Calculated properties

1. SiO2 (amorphous, Si:OH = 6:1, model formula Si36O75H6), reaction Si-O + CH3OH → Si-OCH3 + H-O of one molecule with one Si-O bond, one scissile bond of 1.63 Å selected for a low-lying transition state, with 4 O around the target Si and 2 Si around the leaving O, whose other bond is at 136° to it: r2SCAN+rVV10 (remark: barely checked against measurements; the glass is a bond-switching model; probably about 0.2 eV too low, to judge by coupled cluster on molecules) energy of the activated complex relative to the free gas and the bare glass 0.37 eV
2. cubic GaSb (gallium antimonide) [F-43m, no. 216], [221] tensile deformation with full transverse and shear relaxation: r²SCAN lateral strain normal to both the tensile axis and [1-10] at 1% elongation -0.3 %, lateral strain normal to both the tensile axis and [1-10] at 2.5% elongation -0.8 %, lateral strain normal to both the tensile axis and [1-10] at 5% elongation -1.5 %, lateral strain normal to both the tensile axis and [1-10] at 7.5% elongation -2.3 %, lateral strain normal to both the tensile axis and [1-10] at 10% elongation -3.2 %, lateral strain normal to both the tensile axis and [1-10] at 12.5% elongation -4.0 %
3. amorphous In-Ga-Zn-O (In:Ga:Zn = 1:3:6), Zn atom (bonded to 4 O at 1.93 to 2.02 Å) (the lower in coupling of 2 such), defect-free, melt-quenched sample 7: LAK on r2SCAN geometries (remark: such values missed their lab check; a learned potential made the glass) electric quadrupole interaction constant C_Q(⁶⁷Zn) 10.3 MHz
4. CH3OH(ad) → CH3O(ad) + H(ad) on EtCp/Ir(211) (EtCp precoverage 1.6 × 10¹⁴ cm⁻²), lateral cell area: 1.82 nm²: rev-vdW-DF2 (remark: this method missed its lab check on clean surfaces' barriers) Ea from the adsorbed reactant 0.39 eV, reverse Ea relative to isolated adsorbed products 1.22 eV
5. monoclinic ordered Ga0.125Al0.875N [Cm, no. 8], Pt in an interstitial position, chemically ordered alloy: DD-RSH-CAM (remark: a lower state may be missing; not converged with the cell's size; spin-orbit coupling matters here, and is left out; less sure for a partly filled d or f shell; this method missed its lab check) (+/0) charge transition level above the VBM 2.26 eV, (+/0) charge transition level below the CBM 3.73 eV
6. InF3 (01-12), reaction In(acnac)* + 2 F* → In vacancy + InF2(acnac)(g) (acnac = 4-iminopent-2-en-2-olate) at a top In atom (originally bonded to 6 F), A = 1.17 nm² per surface cell: r2SCAN+rVV10 (remark: not checked against measurements) energy required for desorption of the etch product 4.58 eV
7. an N dangling bond (backed by two Si) with Se in place of the N near the interface of Si3N4 on the polar faces of Al0.25Ga0.75N, 1.8 Å into the amorphous Si3N4 from interface 2, the N face, (000-1), of Al0.25Ga0.75N against Si3N4: TASK (remark: one site in one model; one charge is only metastable; the glass itself may hold the carrier; the same calculation in HSE06 missed its lab check) (+2/+1) charge transition level above the VBM of Al0.25Ga0.75N -0.04 eV
8. aqueous oxidation of the Si-Si bond of Si(SiH3)3-SiH3 (a silicon cluster model) by H2O2 with F⁻, nonconcerted oxidation, 3 additional explicit H₂O, 1 M preformed etchant complex: PBE0-D3(BJ)/SMD//B3LYP-D4 (remark: this method missed its lab check; no saddle was found, so a constrained structure stands in for it) Gibbs energy at 25 °C of transition state 1 (Si–F formation with Si–Si scission) with respect to the infinitely separated reactants 69.4 kJ/mol
9. AlN (aluminum nitride), Li–C defect pair (Li(Al)–C(N)), charge -1, atom: C with 3 Al at 1.93 Å and 1 Li at 2.49 Å, part of the defect: r²SCAN net Bader charge on C in the ground state -1.87 e
10. hexagonal Ti3SiC2 [P6_3/mmc, no. 194], Rh diffusion by exchange with a vacancy, Si-site substitutional–vacancy pair, vacancy also on the Si site: PBEsol on r2SCAN geometries (remark: the same calculation in r2SCAN missed its lab check; a lower path may be missing) extrinsic diffusion activation energy (fixed vacancy concentration) 0.77 eV
11. chlorinated monoclinic HfO2(-111), with 2.3 terminal Cl and 6.9 bridging Cl per nm², one impact of a neutral 50 eV Ar atom, incident along the normal, aimed at a point 0.1 Å from the middle of the widest gap between the top atoms, on a line that passes 0.14 Å from O 0.6 Å below the top and 1.89 Å from Hf 0.1 Å below the top, slab at 0 K, at the moment of the greatest force on the projectile: RPBE on r2SCAN geometries (remark: not checked against measurements; one trajectory, not a mean) potential energy change ΔE_pot from the resting slab and far-off projectile 20.80 eV
12. A-type La2O3, substitutional Sc impurity at the La site, charge +1, spin 1/2, about Cs symmetry, nucleus: La with 7 O at 2.33 to 2.77 Å, 2.77 Å from the atom with the most spin, mean of 2 alike: DD-PBE0 on HSE06 geometries (remark: the isotropic part lacks core polarization) isotropic HFCC for lanthanum-139 -14.8 MHz, lanthanum-139 axial hyperfine parameter b (with A∥ = a + 2b) -0.80 MHz